With r2SCAN on HSE06 geometries, we obtain for a Ti_Ga center in gallium monophosphide (GaP) (charge 0, spin 1/2, about D2 symmetry, nucleus: P with 4 Ga at 2.36 Å, 5.96 Å from the atom with the most spin, mean of 4 alike) (remark: the isotropic part lacks core polarization) an isotropic hfcc a(³¹P) of -3.11 MHz and an axial hyperfine parameter b of phosphorus-31 (with A∥ = a + 2b) of -0.70 MHz.

With DD-PBE0 on HSE06 geometries, we obtain for the B_Ga–P_N center in gallium mononitride (GaN) (charge +1, spin 1/2, about Cs symmetry, nucleus: P with 1 B at 2.15 Å and 3 Ga at 2.25 to 2.26 Å, part of the defect and with the most spin) (remark: this charge is never the stable one; the isotropic part lacks core polarization) an isotropic hfcc a(³¹P) of 175 MHz and an axial hyperfine parameter b of phosphorus-31 (with A∥ = a + 2b) of 149 MHz.